First-principles data

Calculations on Sr on Ga's site in wurtzite GaN (P63mc) (charge -1, no free-carrier scattering, averaged over directions) with HSE06 (partly with r2SCAN force constants) + T-matrix and Boltzmann transport (remark: the same calculation in r2SCAN missed its lab check on dopants that give free carriers; the defect's scattering is probably a little low; from a small supercell, whose images affect the defect strongly) yield a number density of defects degrading the 300 K lattice thermal conductivity by 10% of 3.5e+18 per cm³ and a number density of defects degrading the 300 K lattice thermal conductivity by 50% of 6.4e+19 per cm³.
With PBEsol (partly with r2SCAN force constants) + T-matrix and Boltzmann transport, we obtain for interstitial K in diamond cubic Si (Fd-3m) (charge +1, no free-carrier scattering) (remark: the same calculation in r2SCAN missed its lab check on dopants that give free carriers) a number density of defects degrading the 300 K lattice thermal conductivity by 10% of 9.9e+18 per cm³ and a number density of defects degrading the 300 K lattice thermal conductivity by 50% of 1.6e+20 per cm³.
With HSE06 (partly with r2SCAN force constants) + T-matrix and Boltzmann transport, we obtain for Na incorporated on the Ga sublattice (Na_{Ga}) in beta-gallium oxide (C2/m) (defect of charge -2 on the octahedral gallium site, ignoring scattering by free electrons and holes, mean over crystal directions) (remark: the same calculation in r2SCAN missed its lab check on dopants that give free carriers; the defect's scattering is probably a little low) a number density of defects degrading the 300 K lattice thermal conductivity by 10% of 9.5e+19 per cm³.
With r2SCAN + T-matrix and Boltzmann transport, we obtain for Sb on In's site in zinc-blende InP (F-43m) (neutral) (remark: this method missed its lab check) a number density of defects degrading the 300 K lattice thermal conductivity by 10% of 3.8e+17 per cm³ and a number density of defects degrading the 300 K lattice thermal conductivity by 50% of 1.3e+19 per cm³.
With HSE06 (partly with r2SCAN force constants) + T-matrix and Boltzmann transport, we obtain for As incorporated on the P sublattice (As_{P}) in cubic boron phosphide (zero net charge) (remark: the same calculation in r2SCAN missed its lab check) a number density of defects degrading the 300 K lattice thermal conductivity by 10% of 2.6e+18 per cm³ and a number density of defects degrading the 300 K lattice thermal conductivity by 50% of 5.5e+19 per cm³.
Calculations on a vacancy on the In sublattice of rhombohedral indium gallium zinc oxide (ZnInGaO4) (R3m) (modeled as ordered, net charge -3 per defect, ignoring phonon scattering by free carriers, mean over all directions) with HSE06 (partly with r2SCAN force constants) + T-matrix and Boltzmann transport (remark: the same calculation in r2SCAN missed its lab check on dopants that give free carriers; the defect's scattering is probably a little low; the real, disordered material conducts heat much less well; a lower structure may have been missed; this charge state may not be the stable one) yield a number density of defects degrading the 300 K lattice thermal conductivity by 10% of 1.8e+19 per cm³ and a number density of defects degrading the 300 K lattice thermal conductivity by 50% of 2.7e+20 per cm³.
Calculations on N incorporated on the O sublattice (N_{O}) in alpha-alumina (R-3c) (defects of charge -1, no scattering by free electrons or holes, mean over crystal directions) with r2SCAN + T-matrix and Boltzmann transport (remark: this method missed its lab check on dopants that give free carriers; the defect's scattering is probably a little low) yield a number density of defects degrading the 300 K lattice thermal conductivity by 10% of 3.5e+20 per cm³.
Calculations on Ru incorporated on the Al sublattice (Ru_{Al}) in aluminum arsenide (AlAs) (q = +1, no scattering by free electrons or holes) with PBEsol (partly with r2SCAN force constants) + T-matrix and Boltzmann transport (remark: the same calculation in r2SCAN missed its lab check on dopants that give free carriers; the defect's scattering is probably a little low) yield a number density of defects degrading the 300 K lattice thermal conductivity by 10% of 8.1e+18 per cm³ and a number density of defects degrading the 300 K lattice thermal conductivity by 50% of 1.1e+20 per cm³.
With PBEsol (partly with r2SCAN force constants) + T-matrix and Boltzmann transport, we obtain for Bi incorporated on the C sublattice (Bi_{C}) in beta-silicon carbide (q = +1, no scattering by free electrons or holes) (remark: the same calculation in r2SCAN missed its lab check on dopants that give free carriers; the defect's scattering is probably a little low) a number density of defects degrading the 300 K lattice thermal conductivity by 10% of 2e+18 per cm³ and a number density of defects degrading the 300 K lattice thermal conductivity by 50% of 3.2e+19 per cm³.
Calculations on Na incorporated on the In sublattice (Na_{In}) in c-indium oxide (C2 site of the In sublattice, no net charge) with r2SCAN + T-matrix and Boltzmann transport (remark: this method missed its lab check) yield a number density of defects degrading the 300 K lattice thermal conductivity by 10% of 3.8e+19 per cm³ and a number density of defects degrading the 300 K lattice thermal conductivity by 50% of 6.3e+20 per cm³.
Calculations on N on C's site in C (Fd-3m) (neutral, 1 unpaired electron) with HSE06 (partly with r2SCAN force constants) + T-matrix and Boltzmann transport (remark: the same calculation in r2SCAN missed its lab check; leaves out scattering by the defect's spin or reorientation; from a small supercell, whose images affect the defect strongly) yield a number density of defects degrading the 300 K lattice thermal conductivity by 10% of 5.5e+18 per cm³ and a number density of defects degrading the 300 K lattice thermal conductivity by 50% of 8.6e+19 per cm³.
Calculations on Cu incorporated on the Al sublattice (Cu_{Al}) in aluminum antimonide (AlSb) (q = -2, no scattering by free electrons or holes) with HSE06 (partly with r2SCAN force constants) + T-matrix and Boltzmann transport (remark: the same calculation in r2SCAN missed its lab check on dopants that give free carriers; the defect's scattering is probably a little low) yield a number density of defects degrading the 300 K lattice thermal conductivity by 10% of 7.5e+18 per cm³ and a number density of defects degrading the 300 K lattice thermal conductivity by 50% of 1.1e+20 per cm³.